According to DFT-PBEsol, the (010) face of Bi2Te2Se in P2_1/m (4.3 Å film) has an ionization energy of 5.2 eV. At the vdW-DF3-opt2 level, Ti4RhAg in P4/mmm (remark: doubtful: it includes the strain energy of another functional's geometry) shows a formation energy of -0.3 eV per atom. According to r2SCAN+rVV10, Sc3Ir2CoSn3 in P-62m has a density of states within about 0.4 eV of the Fermi level of 0.391 states/eV per atom, a spin polarisation near the Fermi level of -12.80 % and a largest spin moment on one atom of 0.841 μB. At the DFT-PBEsol level, the (0001) face of Sc4Co2Au in R-3m (21.3 Å film) shows a calculated band gap of 0.0 eV. At the DFT-PBEsol level, ScGa11Ge6O30 in P1 (remark: doubtful: the cell isn't fully relaxed) shows a volume of 11 Å³ per atom. At the r2SCAN+SOC level, Ba2HgSb2 in Cmc2_1 shows a calculated band gap of 0.2 eV. According to DFT-PBEsol, the neutral point defect V(Se) (site 1 of 3) in Sc6BSe5 in C2/m (36-atom cell) has a density of states within about 0.4 eV of the Fermi level of 0.442 states/eV per atom. According to DFT (LDA), the (11-20) surface of SrCaNi3 in P3m1 (8.0 Å film) has a density of states within about 0.2 eV of the Fermi level of 1.177 states/eV per atom. According to rMS-RPBEl, Zr4Ti3N7 in P-1 has a density of states within about 0.4 eV of the Fermi level of 0.375 states/eV per atom. At the LAK level, the neutral point defect In(Al) (site 2 of 7) in InAl7P6As2 in Cm (32-atom cell) shows a calculated widest gap near the Fermi level of 2.149 eV and a calculated gap between filled and empty levels of 2.149 eV. According to DFT-HSE06, HfSi2C3 in Imm2 has a calculated band gap of 1.2 eV. According to OFR2, the point defect Au(Ru) in Nb6MoRu in I4/mmm (1 in 4) (remark: doubtful: it includes the strain energy of another functional's geometry) has a substitution energy of 1.0 eV. At the MACE-MPA-0 (machine-learned potential) level, the neutral point defect V(Ag) in Pd2AgSn in P4/mmm (32-atom cell, from the pure elements) shows a formation energy of 0.5 eV. At the DFT-HSE06 level, the (11-20) face of Ru2Ir2CuAl3 in R-3m (6.3 Å film) shows a work function of 4.9 eV. According to DFT-HSE06, the neutral point defect V(F) (site 2 of 2) in CsH4MnO2F4 in C2/c (24-atom cell) (remark: doubtful) has a calculated widest gap near the Fermi level of 1.996 eV. At the PBE0@PBE level, a (001) slab of ZrO2 (about 8 Å thick, with S for the outermost O) shows a calculated band gap of 3.4 eV.